r2SCAN with hybrid band edges gives amorphous Hf0.8P0.2O2.1 on GaN (remark: a learned potential made the glass; this method failed a lab check: barrier for electrons) an electron tunneling barrier of 2.535 eV.

r2SCAN with HSE06 band edges gives the NbPtSi/AlP(001) interface (remark: this method failed its lab check) an electron barrier height of 0.90 eV and a hole barrier height of 1.36 eV.

r2SCAN+rVV10 with HSE06 band edges predicts that the LaRh(111)/CuGaO2(01-12) interface (remark: this method failed a lab check: a barrier's change between two metals on one substrate) has an electron barrier height of 0.64 eV and a hole barrier height of 1.80 eV.

r2SCAN with HSE06 band edges predicts that Hf3Rh5 on N-terminated diamond(110) (remark: this method failed its lab check) has an electron barrier height of 2.23 eV and a hole barrier height of 3.07 eV.

r2SCAN+rVV10 with HSE06 band edges predicts that 1L-GaSe in contact with Sb(0001) (remark: this method failed a lab check: a barrier's change between two contacts, against spectra) has an electron barrier height of 0.822 eV and a hole barrier height of 2.166 eV.

r2SCAN with HSE06 band edges gives the NiB/SiGe(110) interface (remark: this method failed its lab check) an electron barrier height of 0.77 eV and a hole barrier height of 0.27 eV.

r2SCAN+rVV10 with HSE06 band edges gives Sn(100) on HfO2(001) (baddeleyite structure) an electron barrier height of 1.59 eV.

r2SCAN with HSE06 band edges gives the Pt3Ga/AlGaAs2(001) interface (remark: this method failed its lab check) an electron barrier height of 0.94 eV and a hole barrier height of 0.80 eV.

r2SCAN+rVV10 with HSE06 band edges gives the Ta2AlC(0001)/AcCl3(10-10) interface (remark: this method failed a lab check: a barrier's change between two metals on one substrate) an electron barrier height of 1.83 eV and a hole barrier height of 4.45 eV.

In experiments on the interface of GaN with TiO2, the conduction band offset is 0.34 eV (GaN's edge is the higher, oxidised Ti film, XPS). r2SCAN with hybrid band edges predicts that amorphous TiO2 on GaN (remark: a learned potential made the glass; this method failed a lab check: barrier for electrons) has an electron tunneling barrier of 0.583 eV.

r2SCAN with HSE06 band edges gives the V3B2/Si(110) interface (remark: this method failed its lab check) an electron barrier height of 0.54 eV and a hole barrier height of 0.57 eV.

r2SCAN with HSE06 band edges predicts that the Ca/Ge(110) interface has an electron barrier height of 0.56 eV and a hole barrier height of 0.09 eV.